DFT results

PBEsol ΔSCF on r2SCAN+rVV10 geometries gives a surface Ni atom (bonded to 5 Si, and to W of the adsorbate; 0.1 Å below the adsorbate-free surface's top heavy atom) beside reacted WCl6 (split into Cl4W (on Ni and Si) and 2 × Cl (on Si)) on bare NiSi(010), in the setting Pnma, whose b is the shortest axis (coverage 0.89 per nm²) (remark: its lab check passed, but had no case like this; the thin slab distorts; the surface is metastable, as it has a lower form; its calibration, in a metal, may not carry over; other products may be lower) a Ni 2p3/2 core-level binding energy (CLBE, Fermi-level reference, aligned to one measured peak) of 853.20 eV. PBEsol ΔSCF on r2SCAN+rVV10 geometries gives a surface Ni atom (bonded to 6 Al and 3 Ni, and to C of the adsorbate; 0.2 Å below the adsorbate-free surface's top heavy atom) beside intact adsorbed CO2 on bare NiAl(110) (coverage 1.08 per nm²) (remark: its lab check passed, but had no case like this; at best metastable, as a reacted form is lower) a Ni 2p3/2 core-level binding energy (CLBE, Fermi-level reference, aligned to one measured peak) of 853.06 eV and a nickel 2p3/2 core-electron binding energy shift (ΔCEBE) from the same level in the substrate of 0.19 eV.